Computed values

formula	symmetry	case	theory	remark	¹⁷O quadrupole coupling constant [MHz]	∫(ρ↑ − ρ↓) dV over the atom's Voronoi cell [electrons]
monoclinic HfO2	P21/c	S on O's site next to Sn on Hf's site, charge -1, spin 1/2, on the O site with 3 Hf at a mean 2.08 Å, about C1 symmetry, nucleus: O with 2 Hf at 2.01 to 2.09 Å and 1 Sn at 2.04 Å, 2.04 Å from the atom with the most spin	r²SCAN on HSE06 geometries	this charge is never the stable one	-1.93	0.039